Calculated properties

Calculations on BrCl4Cs (P63/mmc) with r2SCAN yield a ρ_calc of 2.81 g/cm³, an energy relative to the most stable decomposition products of 26 meV/atom and a cohesive energy of 2.06 eV per atom.
With r2SCAN, we obtain for KNbO5Si (P41) a ρ_calc of 3.32 g/cm³, an energy relative to the most stable decomposition products of 27 meV/atom and a cohesive energy of 6.14 eV per atom.
With vdW-DF3-opt2, we obtain for orthorhombic CaF3Rb a ρ_calc of 3.48 g/cm³ and an energy relative to the most stable decomposition products of -12 meV/atom. Measurements on CaF3Rb (cubic perovskite, Pm-3m) find a density of 3.429 g/cm³ (298 K, X-ray density).
With r2SCAN, we obtain for Be6Rh4Sc (P-6m2) a ρ_calc of 6.58 g/cm³, an energy relative to the most stable decomposition products of 285 meV/atom, a cohesive energy of 4.81 eV per atom and a DOS at E_F of 0.32 per eV per atom.
With r2SCAN+rVV10, we obtain for I3LuRb (P63/mmc) a ρ_calc of 5.34 g/cm³, an energy relative to the most stable decomposition products of 108 meV/atom, a cohesive energy of 3.37 eV per atom and a DOS at E_F of 0.34 per eV per atom.
Calculations on Ag4ICl5 (C2/m) with r2SCAN yield a ρ_calc of 5.13 g/cm³, an energy relative to the most stable decomposition products of 19 meV/atom and a cohesive energy of 2.47 eV per atom.
Calculations on Cs2MgO4Si (Cmc21) with r2SCAN yield a ρ_calc of 4.22 g/cm³, an energy relative to the most stable decomposition products of 19 meV/atom and a cohesive energy of 5.01 eV per atom.
Calculations on CsMo3Te3 (P63/m) with r2SCAN+rVV10 yield a ρ_calc of 6.52 g/cm³ and a cohesive energy of 4.36 eV per atom.
With r2SCAN, we obtain for GeRh3Sn2 (P-62m) a ρ_calc of 9.16 g/cm³, an energy relative to the most stable decomposition products of 77 meV/atom, a cohesive energy of 4.91 eV per atom and a DOS at E_F of 0.26 per eV per atom.
With r2SCAN+rVV10, we obtain for F4OOs (P212121) a ρ_calc of 5.89 g/cm³, an energy relative to the most stable decomposition products of 58 meV/atom and a cohesive energy of 4.22 eV per atom.
Calculations on Li2HfN2 (P-3m1) with r2SCAN yield a ρ_calc of 7.40 g/cm³ and an energy relative to the most stable decomposition products of -106 meV/atom.
With r2SCAN, we obtain for N6Zn (I-42d) a ρ_calc of 1.92 g/cm³, an energy relative to the most stable decomposition products of 458 meV/atom and a cohesive energy of 3.88 eV per atom.
Calculations on C2O2Tl (C2/m) with r2SCAN yield a ρ_calc of 5.32 g/cm³ and a cohesive energy of 5.26 eV per atom.
Calculations on CsVN2 (Fd-3m) with r2SCAN yield a ρ_calc of 4.89 g/cm³, an energy relative to the most stable decomposition products of -201 meV/atom and a cohesive energy of 4.70 eV per atom.
With r2SCAN, we obtain for AlB4Be2 (Immm) a ρ_calc of 2.68 g/cm³, an energy relative to the most stable decomposition products of 137 meV/atom, a cohesive energy of 5.09 eV per atom and a DOS at E_F of 0.12 per eV per atom.
With r2SCAN+rVV10, we obtain for Ru2Y5 (C2/c) a ρ_calc of 5.97 g/cm³, an energy relative to the most stable decomposition products of -7 meV/atom, a cohesive energy of 5.32 eV per atom and a DOS at E_F of 0.76 per eV per atom.
With PBEsol, we obtain for YFe2B2 (I4/mmm) a ρ_calc of 6.23 g/cm³ and a DOS at E_F of 0.59 per eV per atom.
Calculations on Ba3PbS4 (Pm-3m) with r2SCAN+rVV10 yield a ρ_calc of 5.00 g/cm³, an energy relative to the most stable decomposition products of 17 meV/atom and a cohesive energy of 4.75 eV per atom.
With r2SCAN+rVV10, we obtain for Cl6Li2Se (C2) a ρ_calc of 2.53 g/cm³ and a cohesive energy of 2.73 eV per atom.
Calculations on CoPSr (P63/mmc) with r2SCAN yield a ρ_calc of 4.75 g/cm³ and a cohesive energy of 4.00 eV per atom.
Calculations on AgAuCs3I5 (Pnma) with r2SCAN+rVV10 yield a ρ_calc of 5.10 g/cm³, an energy relative to the most stable decomposition products of 38 meV/atom and a cohesive energy of 2.78 eV per atom.
With LDA, we obtain for BeAlB2 (Cmcm) a ρ_calc of 2.98 g/cm³ and a DOS at E_F of 0.18 per eV per atom.
Calculations on As2MnNi (P-3m1) with r2SCAN yield a ρ_calc of 7.10 g/cm³, an energy relative to the most stable decomposition products of 24 meV/atom, a cohesive energy of 3.75 eV per atom and a DOS at E_F of 0.48 per eV per atom.
With r2SCAN, we obtain for NaScMo2O8 (P-3m1) a ρ_calc of 3.47 g/cm³, an energy relative to the most stable decomposition products of 10 meV/atom and a cohesive energy of 5.79 eV per atom.
Calculations on ordered Sn0.25Ge0.75Te (R3m) with r2SCAN+rVV10 yield a ρ_calc of 6.10 g/cm³ and a cohesive energy of 3.29 eV per atom.
Calculations on CuSnTi (P63mc) with r2SCAN+rVV10 yield a ρ_calc of 7.69 g/cm³, an energy relative to the most stable decomposition products of 9 meV/atom, a cohesive energy of 4.44 eV per atom and a DOS at E_F of 0.43 per eV per atom.
With rev-vdW-DF2, we obtain for AlCl4N (C2/m) a ρ_calc of 2.11 g/cm³ and an energy relative to the most stable decomposition products of 34 meV/atom.
With r2SCAN, we obtain for CGa2Mo2 (P63/mmc) a ρ_calc of 7.89 g/cm³, an energy relative to the most stable decomposition products of 22 meV/atom, a cohesive energy of 5.06 eV per atom and a DOS at E_F of 0.35 per eV per atom.
With r2SCAN, we obtain for Ba2CuO6Tl2 (I4/mmm) a ρ_calc of 7.95 g/cm³, a cohesive energy of 4.25 eV per atom and a DOS at E_F of 0.06 per eV per atom. In experiments on it, the density is 8.06 g/cm³.
Calculations on CaPPd5 (P4/mmm) with r2SCAN yield a ρ_calc of 8.88 g/cm³, an energy relative to the most stable decomposition products of 51 meV/atom, a cohesive energy of 4.33 eV per atom and a DOS at E_F of 0.22 per eV per atom.
Calculations on GeS4 (I41/amd) with r2SCAN+rVV10 yield a ρ_calc of 2.50 g/cm³ and a cohesive energy of 3.34 eV per atom.
With r2SCAN, we obtain for BLiO4Zn2 (I-42m) a ρ_calc of 4.64 g/cm³, an energy relative to the most stable decomposition products of 32 meV/atom and a cohesive energy of 4.83 eV per atom.